Simulation summary

At the PET-OMat-S (machine-learned potential) level, Co3PtNi3 (space group R3m) shows a VRH shear modulus G of 96.08 GPa, a polycrystalline Young's modulus (Hill) of 249.7 GPa, an elastic constant C11 of 375.6 GPa, an elastic constant C12 of 147.7 GPa, an elastic constant C13 of 113.6 GPa and an elastic constant C33 of 366.7 GPa.
According to HSE06@PBE, SnBaS₃ (space group P6₃/mmc, No. 194) has a calculated energy gap of 1.29 eV.
At the PBE level, AlZr₄SiC₂ (space group Pm, No. 6) (at 20 GPa) shows a volume of 14.7 A^3/atom.
According to rev-vdW-DF2, Nb₂TiHfSi₄ (space group Pm, No. 6) (+0.75% biaxial strain in the (100) plane) has a N(E) within ~0.2 eV of EF of 0.502 states/eV per atom.